Simulation summary

| compound | symmetry | system | method | remark | log10 of the vacancy concentration per host atom required to trap 50% of the Ar at 100 °C | log10 of the vacancy concentration per host atom required to trap 50% of the Ar at 400 °C | log10 of the vacancy concentration per host atom required to trap 50% of the Ar at 800 °C |
|---|---|---|---|---|---|---|---|
| TiAlN2 | I41/amd | Ar trapped at a vacancy of N | RPBE on rescaled r2SCAN geometries | not checked against measurements; the small cell strains the interstitial, raising its energy | -71.8 | -39.9 | -25.0 |
| WC | P-6m2 | Ar trapped at a vacancy of C | RPBE on rescaled r2SCAN geometries | not checked against measurements; the small cell strains the interstitial, raising its energy | -97.8 | -54.0 | -33.6 |
| tantalum mononitride | P-6m2 | argon trapped by the nitrogen vacancy | r²SCAN | not checked against measurements; the small cell strains the interstitial, raising its energy; a lower, broken-up form of the interstitial isn't counted | -104.1 | -57.5 | -35.9 |